compound  symmetry  case  observed  functional  remark  result
LiF  Fm-3m  -  static permittivity 9 (298 K, dc)  RPBE+D3  -  total (electronic + ionic) dielectric constant 12.3
tetragonal SrCaO4  I422, no. 97  -  -  PBEsol+D3  -  hole effective mass m_h* harmonically averaged over directions 1.121 m0
SnGeTi2O8  Pmmm  +1.6% uniaxial strain along [001]  -  PBEsol  -  hole effective mass m_h* harmonically averaged over directions 1.686 m0; strain energy 3.270 meV atom⁻¹; uniaxial stress (+ tensile, − compressive) 6.046 GPa
Au2BiScO4  P-3m1  -  -  PBEsol  -  volume 15.6 A^3/atom
orthorhombic MnSiN2  Pna21, no. 33  +3.6% biaxial strain in (001), no Poisson relaxation  -  PBEsol  -  largest local spin magnetic moment μ_spin 3.680 μ_B; ⟨σ_∥⟩ (tension positive) 12.90 GPa
hexagonal BiV6Sb  P-6m2, no. 187  -  -  LDA  -  density of states within about 0.2 eV of the Fermi energy 0.906 states/eV per atom
2H-SnS2  P-3m1  +2.4% biaxial strain in the (0001) plane  -  PBE+D3(BJ)  -  strain energy 10.94 meV atom⁻¹; ⟨σ_∥⟩ (tension positive) 3.174 GPa
tetragonal MoReO6  P4/mmm, no. 123  +2% biaxial strain in (001), no Poisson relaxation  -  PBEsol  -  average nearest-neighbour interatomic distance 1.901 Å; shortest Mo–neighbor distance in the first coordination shell 1.917 Å; longest center-to-vertex distance in the Mo coordination polyhedron 1.926 Å
CaZrC4  P-1  -  -  PBE+U  -  density of states at the Fermi energy 0.244 states/eV per atom
InSe  P63mc  -  -  revTPSS  -  density of states within about 0.2 eV of the Fermi energy 0.394 states/eV per atom
rhombohedral Ti2MnCdO6  R3, no. 146  -  -  PBE+U  -  largest local spin magnetic moment μ_spin 4.618 μ_B
orthorhombic Ni7Co2Fe3  Pmm2, no. 25  (001) biaxial strain, ε = +2.4%  -  PBEsol  -  density of states within about 0.4 eV of the Fermi energy 0.853 states/eV per atom; spin polarization around the Fermi energy -53.64 %; largest local spin magnetic moment μ_spin 2.851 μ_B; strain energy 9.636 meV atom⁻¹; ⟨σ_∥⟩ (tension positive) 5.949 GPa
hexagonal Mo3WS8  P-6m2, no. 187  -  -  PBE0@PBE  -  calculated E_g^dir 2.943 eV
orthorhombic Pb2TeS  Imma, no. 74  -  -  SevenNet-0 (machine-learned potential)  -  volume 32.1 A^3/atom
ZrSnTe4  P2/m  -  -  rSCAN  doubtful: it includes the strain energy of another functional's geometry  ΔE_f -0.54 eV per atom
rhombohedral Ag2Cl3  R-3c, no. 167  -  -  SevenNet-l3i5 (machine-learned potential)  -  ΔE_f -0.44 eV per atom
SnCdO2  Cm  -  -  LDA  -  m_e* 1.25 m0
HfZrSe4  P-3m1  +0.75% biaxial strain in the (0001) plane  -  LDA  doubtful: the gap is so narrow that the bands may be crossed or inverted  calculated E_gap 0.06 eV
rhombohedral SnO2  R32, no. 155  -  SnO2 (P42/mnm): shear modulus 101.7 GPa, Young's modulus 263 GPa (298 K)  PBE  -  Voigt–Reuss–Hill shear modulus 5.47 GPa; Hill-averaged Young's modulus 15.20 GPa; elastic stiffness constant C11 24.45 GPa; elastic stiffness constant C12 13.94 GPa; elastic stiffness constant C13 23.86 GPa
GaIn6P7  R3m  -  -  PBEsol  -  m_e* 0.06 m0
Mn2GaAlSn2  P4mm  -  -  WC  doubtful: the result may owe much to the strain of another method's geometry  magnetic moment 0.77 μB per atom
trigonal Sn2CuPt  P-3m1, no. 164  (0001) biaxial strain, ε = +2%  -  PET-OMat-S (machine-learned potential)  -  volume 20.6 A^3/atom
trigonal Mo4S7Se  P3m1, no. 156  -  -  GFN1-xTB (tight binding)  doubtful: it relaxed to a cell whose proportions differ from the given one's by over 8%  m_e* 0.81 m0
monoclinic Ge2Sb2Te5  Cm, no. 8  +3% strain along [001], no Poisson relaxation  -  r2SCAN  -  strain energy 4.659 meV atom⁻¹; uniaxial stress (+ tensile, − compressive) 1.472 GPa